{"compound": "glassy tin indium aluminum oxide (Sn₀.₆₃In₀.₁₉Al₀.₁₈O₁.₈₁₅)", "method": "r2SCAN", "remark": "a learned potential made the glass", "ε(0)": 15.097}
{"compound": "glassy Ta-Nb-Ba-O (cation ratio Ta:Nb:Ba = 80:11:9)", "method": "r2SCAN", "remark": "a learned potential made the glass", "ε(0)": 21.357}
{"compound": "glassy Se-Sb-As-Ge (13 at.% Sb, 6 at.% As and 6 at.% Ge, balance Se)", "method": "r2SCAN", "remark": "a learned potential made the glass", "ε(0)": 12.937}
{"compound": "glassy Te-Ge-Si-Sb (24 at.% Ge, 16 at.% Si and 15 at.% Sb, balance Te)", "method": "r2SCAN", "remark": "a learned potential made the glass", "ε(0)": 22.524}